Computed values

With LAK on r²SCAN geometries, we obtain for a Ga atom (neighbours O at 1.84, 1.86 and 1.89 Å; H at 1.65 Å; nearest metal Zn at 2.86 Å; 1.65 Å from the defect) at an O vacancy holding two H (charge 0; as two H on metals; the missing O was bonded to 1 In and 2 Ga; nearest metals Ga at 1.6 Å, In at 2.2 Å, Ga at 2.5 Å, Zn at 2.9 Å and Ga at 3.6 Å) in amorphous InGaZnO₄ with a low mass density of 5.53 g cm⁻³ (remark: such values missed their lab check; a learned potential made the glass) a C_Q(⁷¹Ga) of -9.3 MHz and a ηQ of 0.64.